At the r2SCAN+rVV10 level, the band of the wag of CH2 bonded to C and N (mixed with the umbrella of CH3 bonded to C; 4 modes per cell) at the reacting site after the step Hf(NEtMe)4 → Hf(NEtMe)3* + NEtMe* on bare α-quartz SiO2(0001), closed by siloxane bridges (cell area 1.4 nm²) (remark: the product may have lower forms) shows an assigned motion's contribution to the vibrational band of 54 %. At the r2SCAN+rVV10 level, the band of the rock of SiH3 bonded to C (the higher in wavenumber of 2 such; 2 modes per cell) at the reacting site after the step SiH4(g) → SiH3* + H* (at the two atoms of one dimer (bare Si and bare C)) on adsorbate-free Si(001)-(2x1) (cell area 2.4 nm²) (remark: the structure has an imaginary mode, so may not be a minimum; the product may have lower forms) shows an assigned motion's contribution to the vibrational band of 47 %.